[r²SCAN + SOC] cubic Cs2AgYF6 (#225): valence spin splitting = 0.00 meV, valence spin splitting coefficient α = 0.00 eV Å, conduction spin splitting = 0.00 meV, conduction spin splitting coefficient α = 0.00 eV Å
[r²SCAN + SOC] orthorhombic Rb2Pd3HfS6 (#69): valence spin splitting = 0.00 meV, valence spin splitting coefficient α = 0.00 eV Å, conduction spin splitting = 0.00 meV, conduction spin splitting coefficient α = 0.00 eV Å
[r²SCAN + SOC] Li2BeCl4 (Pnma): valence spin splitting = 0.00 meV, valence spin splitting coefficient α = 0.00 eV Å, conduction spin splitting = 0.00 meV, conduction spin splitting coefficient α = 0.00 eV Å
[r²SCAN + SOC] monoclinic KVOBr4 (#5): valence spin splitting = 29 meV, conduction spin splitting = 2 meV